First-principles data

Within PBEsol on r2SCAN+rVV10 geometries, a vacuum-separated HfO2 (001) slab containing 6 cation planes and constructed from the non-centrosymmetric orthorhombic structure (space group Pca2_1) (polar axis c, 1×2 cell, with 3 × (F⁻ added on the positive face and O replaced by F on the negative face) per 52 Å² cell) (remark: not checked against measurements; it may have no barrier to the lower form; only metastable) is found to have an E_vac(P+ face) − E_vac(P− face) of -0.59 eV.
Within PBEsol on r2SCAN+rVV10 geometries, a vacuum-separated Hf0.5Zr0.5O2 (101) slab containing 8 cation planes and constructed from the non-centrosymmetric orthorhombic structure (space group Pca2_1) (polar axis c, Hf and Zr in alternate planes, with 1 × (Cl⁻ added on the positive face and H⁺ added on the negative face) per 37 Å² cell) (remark: not checked against measurements; sensitive to the arrangement of H) is found to have an E_vac(P+ face) − E_vac(P− face) of 1.27 eV.
Within HSE06 on r2SCAN+rVV10 geometries, a vacuum-separated ZrO2 (111) slab containing 3 cation planes and constructed from the non-centrosymmetric orthorhombic structure (space group Pca2_1) (polar axis c, with 1 × (OH⁻ added on the positive face and H⁺ added on the negative face) per 46 Å² cell) (remark: not checked against measurements; sensitive to the arrangement of H) is found to have an E_vac(P+ face) − E_vac(P− face) of 0.37 eV and an ionization potential change ΔI compared with the bare slab (bulk valence band top to vacuum level, both faces averaged) of -0.58 eV.